r2SCAN+rVV10 predicts that the reaction O-H* + WF6 → O-WF5* + HF (first ligand exchange) on wurtzite-phase ZnO(10-10) carrying 3.0 terminal OH/nm², 3.0 bridging OH/nm² and 3.0 H2O/nm² (surface supercell of 1.34 nm²) (remark: other bonds change too) has a Bader charge on the reacting H atom in the transition state of 0.72 e, a Bader charge on the reacting W atom in the transition state of 3.39 e and a Bader charge on the reacting F atom in the transition state of -0.77 e.
r2SCAN+rVV10 gives the reaction GaCl2* + H* → GaCl* + HCl(g) (elimination from an adsorbed fragment; the group's Cl leaves with the other site's H) at two bonded surface atoms (Ga-H and N-GaCl2) on otherwise clean GaN(10-10) (1.32 nm² cell) (remark: the saddle covers only part of the step; the surface rearranged as it relaxed) a Bader charge on the reacting H atom in the transition state of -0.45 e and a Bader charge on the reacting Cl atom in the transition state of -0.61 e.